DFT results

With HSE06 on r2SCAN+rVV10 geometries, we obtain for an unsupported 3-cation-layer HfO₂ (101) slab cleaved from the centrosymmetric orthorhombic Pbcn phase (indices defined for lattice constants 4.9, 5.7, 5.2 Å, nothing adsorbed) (remark: not checked against measurements) a parent bulk phase energy with the monoclinic (P21/c) bulk set to zero of 65.5 meV per cation.
With RPBE, we obtain for Co_3 on clean W-terminated WC(0001) (most stable configuration found, no reaction with the surface) (remark: the same calculation in r2SCAN+rVV10 missed its lab check) an energy gain per atom on clustering of isolated adatoms (positive if clustering is favourable) of 0.09 eV, a dissociation energy for loss of one atom as an isolated adatom of 0.35 eV, an energy per atom above the bulk-metal reference of 0.29 eV and a binding energy per atom relative to free atoms (positive = bound) of 4.06 eV.
With r2SCAN-D4//ωB97X-D3(BJ), we obtain for the gas-phase reaction Hf(CH3)2Cp2 + Si(OH)(OSiH3)3 → Hf(OSi(OSiH3)3)(CH3)Cp2 + CH4 (second reactant: a molecular model of a lone silanol; surface modeled: silica) (remark: not checked against measurements) a ΔrH(298 K) of -209.9 kJ/mol.
With r2SCAN with spin–orbit coupling, we obtain for La₃Al [Pm-3m, cubic] (r2SCAN lattice parameters and atomic positions) (remark: the lattice has imaginary phonons at 295 K in one or more functionals) a product of bulk resistivity and electron mean free path, ρ₀λ, for constant mean free path of 11.8 ×10⁻¹⁶ Ω m².
With transition-state theory on r2SCAN+rVV10, we obtain for bis(ethylcyclopentadienyl)ruthenium adsorbed on a full inhibitor layer of acetic acid (bound by AcOH + OH* → C2H3O2* + H2O; 4.5 per nm²) on m-ZrO₂(-111) hydroxylated with 4.5 bridging OH nm⁻² (lateral cell area: 1.33 nm²) (remark: not checked against measurements; with estimated vibrations) an Arrhenius activation energy for molecular desorption (250 °C) of 0.86 eV, a base-10 logarithm of the Arrhenius A factor for non-dissociative desorption in s⁻¹ at 250 °C of 18.2, a log10 k_des (k_des in s⁻¹) for desorption of the intact molecule at 150 °C of 8.0, a log10 k_des (k_des in s⁻¹) for desorption of the intact molecule at 250 °C of 10.0 and a log10 k_des (k_des in s⁻¹) for desorption of the intact molecule at 350 °C of 11.3.
With RPBE//r2SCAN+rVV10, we obtain for HfI4 adsorbed on bare cubic TaN(100), distorted (lateral cell area: 1.54 nm²) (remark: not checked against measurements; a structure isn't fully relaxed; its electronic state is in doubt; the ideal slab's distortion is peculiar to this cell) an energy of molecular adsorption, with negative values meaning bound of -1.67 eV.
Calculations on an O atom (bonded to 1 In and 2 Ga; 2.75 Å from the defect) at interstitial H (charge -1; as a hydroxyl; nearest metals Ga at 2.2 Å, Zn at 2.2 Å, Ga at 2.5 Å, Zn at 2.6 Å and In at 3.1 Å) in amorphous multicomponent oxide with In, Ga and Zn cations in a mole ratio of 4:2:3 with DFT (r2SCAN) (remark: such values missed their lab check; a learned potential made the glass; metals trap two of the electrons, and in HSE06 such forms are almost never as stable as charge +1; includes a lasting rearrangement of the glass) yield a C_Q (e²qQ/h) of ¹⁷O of 4.37 MHz and a ηQ of 0.28.
With RPBE, we obtain for hexagonal NbSi₂ (remark: not checked against measurements) a ρλ along the a axis at constant λ of 20.3 ×10⁻¹⁶ Ω m², a ρλ along the c axis at constant λ of 19.8 ×10⁻¹⁶ Ω m² and a product of bulk resistivity and electron mean free path, averaged over current directions, with constant mean free path of 20.2 ×10⁻¹⁶ Ω m².
With r2SCAN+rVV10, we obtain for the clean Al(111) surface after uptake of 10.9 N atoms/nm² (lateral cell area of 0.83 nm²) (remark: a rebuilt layer, which a real surface needn't reach) a Q_Bader (mean) of added N bound to 3 Al of -2.44 e and an average N–Al bond length of added N bonded to 3 Al of 1.795 Å.
Calculations on formation of cyclo[CH₂CH₂CH₂CH₂CH]* and H* from cyclo[CH₂CH₂CH₂CH₂CH₂]* on the CoSi(100) facet with Co/Si termination with harmonic transition-state theory on rev-vdW-DF2 (remark: this method missed its lab check on barriers) yield a log₁₀ of the forward rate constant kf (s⁻¹) at 200 °C of 5.6, a log₁₀ of the forward rate constant kf (s⁻¹) at 300 °C of 6.7, a log₁₀ of the forward rate constant kf (s⁻¹) at 400 °C of 7.5, a log10(k_rev/s⁻¹) at 300 °C, per site at unit coverages of 8.3 and a base-10 logarithm of the reactive sticking coefficient at 300 °C of -4.0.
With r2SCAN+rVV10, we obtain for the band of the bend of OH bonded to Si (mixed with the motion of the slab's own bonds; Si-O stretch of OH bonded to Si; 8 modes per cell) on SiO₂(101) (α-cristobalite, 4.9 single silanols/nm²) (lateral cell size 1.6 nm²) (remark: not checked against measurements) an absolute IR intensity A per cell (E-field perpendicular to the surface) of 760 km/mol.
Calculations on the reaction H* + H* → H2(g) (recombinative desorption) at the two atoms of one dimer (Si-H and Si-H) on Si(001) 2×1 surface without co-adsorbates (2.36 nm² slab cell) with r2SCAN+rVV10 yield a d(H–H) at the TS (bond formed) of 0.98 Å, a TS bond length of the shorter of the two Si–H bonds that are cleaved of 1.67 Å, a TS bond length of the longer of the two Si–H bonds that are cleaved of 2.04 Å and a lower-bound estimate of the transition structure's imaginary frequency of 883 cm-1.
Calculations on the gas-phase dissociation Si(OMe)3(OEt) → Si(OMe)3 + OEt with r2SCAN-D4//ωB97X-D3(BJ) (remark: not checked against measurements; a structure keeps a stray imaginary mode) yield a 0 K bond dissociation energy of 4.94 eV.
Calculations on P incorporated on the Al sublattice (PAl) in α-Al₂O₃ [R-3c, rhombohedral] (q = -2, P relaxed off-site, no electron–phonon scattering, defect density 1e20 cm⁻³, isotropic average) with PBEsol (partly with r2SCAN force constants) + T-matrix and Boltzmann transport (remark: the same calculation in r2SCAN missed its lab check on dopants that give free carriers; the defect's scattering is probably a little low) yield a phonon thermal conductivity kph at 300 K for a Casimir length of 20 nm of 9.58 W m⁻¹ K⁻¹, a phonon thermal conductivity kph at 300 K for a Casimir length of 100 nm of 14.5 W m⁻¹ K⁻¹ and a phonon thermal conductivity kph at 300 K for a Casimir length of 1000 nm of 21.1 W m⁻¹ K⁻¹.
Calculations on one Cr atom on free-standing monolayer h-BN with a divacancy (at the transition state for passing through) with r2SCAN+rVV10 yield a magnitude of z relative to the sheet midplane of 0.00 Å, a Bader charge on the Cr atom of 1.18 e, a site-projected moment of Cr (Hirshfeld scheme) of 3.37 μ_B, a total spin moment of the cell of 4 μ_B, a shortest Cr–N distance d_min of 1.84 Å and a shortest Cr–B distance d_min of 2.07 Å.
With DFT (r2SCAN), we obtain for an O atom (bonded to 1 In, 1 Ga and 2 Zn; 3.36 Å from the defect) at an O vacancy (charge +2; the missing O was bonded to 1 In, 1 Ga and 1 Zn; nearest metals Ga at 2.1 Å, Zn at 2.1 Å, In at 2.5 Å, Ga at 3.0 Å and Zn at 3.4 Å) in a-InGaZnO₄ (remark: such values missed their lab check; a learned potential made the glass) a C_Q (e²qQ/h) of ¹⁷O of -2.62 MHz and a ηQ of 0.70.